Calculated properties

Ga2Sr3As4 (space group No. 15)
functional: r2SCAN+rVV10
energy of formation: -1.06 eV/atom

Ni3PrSb2 (space group No. 12)
functional: DFT (r2SCAN)
volume: 18.1 Å³/atom